Within PBE, Li4YF7 (F-43m) is found to have a ρ of 2.48 g cm⁻³, a formation energy with respect to competing phases of 13 meV atom⁻¹ and an E$_{coh}$ per atom of 4.90 eV/atom.
Cs$_2$LuInF$_6$ (Fm-3m) was studied in r2SCAN, where its ρ equals 5.17 g cm⁻³, its formation energy with respect to competing phases equals 74 meV atom⁻¹ and its E$_{coh}$ per atom equals 4.63 eV/atom.
Co$_3$V$_2$O$_7$(OH)$_2$ (P-3m1) was studied in r2SCAN+U, where its ρ equals 3.25 g cm⁻³ and its formation energy with respect to competing phases equals 30 meV atom⁻¹.
Within PBE, LiMnNiGe (F-43m) is found to have a ρ of 6.43 g cm⁻³, an E$_{coh}$ per atom of 3.67 eV/atom and a DOS(E$_F$) of 0.58 per eV per atom.
Within r2SCAN, CsIr2Ga2 (I4/mmm) is found to have a ρ of 10.54 g cm⁻³, an E$_{coh}$ per atom of 4.05 eV/atom and a DOS(E$_F$) of 0.39 per eV per atom.
Within r2SCAN+rVV10, Ba$_2$MgBe$_3$P$_4$ (C222) is found to have a ρ of 3.84 g cm⁻³, a formation energy with respect to competing phases of 57 meV atom⁻¹ and an E$_{coh}$ per atom of 4.10 eV/atom.
BiCd$_2$I$_7$ (C2) was studied in r2SCAN+rVV10, where its ρ equals 4.59 g cm⁻³, its formation energy with respect to competing phases equals 76 meV atom⁻¹ and its E$_{coh}$ per atom equals 2.09 eV/atom.
Within r2SCAN+rVV10, BeSc(SH)3S (P1) is found to have a ρ of 2.12 g cm⁻³ and an E$_{coh}$ per atom of 3.90 eV/atom.
Gd$_2$MgGeO$_6$ (P2$_1$/c) was studied in r2SCAN, where its ρ equals 7.53 g cm⁻³, its formation energy with respect to competing phases equals -14 meV atom⁻¹ and its E$_{coh}$ per atom equals 6.15 eV/atom.
Within r2SCAN, Rh$_2$ZrAl (Fm-3m) is found to have a ρ of 8.62 g cm⁻³, a formation energy with respect to competing phases of 20 meV atom⁻¹, an E$_{coh}$ per atom of 6.06 eV/atom and a DOS(E$_F$) of 0.77 per eV per atom.
LiBaLaBeO4 (Cmc21) was studied in PBE, where its ρ equals 5.67 g cm⁻³, its formation energy with respect to competing phases equals 133 meV atom⁻¹ and its E$_{coh}$ per atom equals 5.60 eV/atom.
ScIr$_3$ (P4/mmm) was studied in r2SCAN, where its ρ equals 17.10 g cm⁻³, its formation energy with respect to competing phases equals 54 meV atom⁻¹, its E$_{coh}$ per atom equals 6.95 eV/atom and its DOS(E$_F$) equals 0.64 per eV per atom.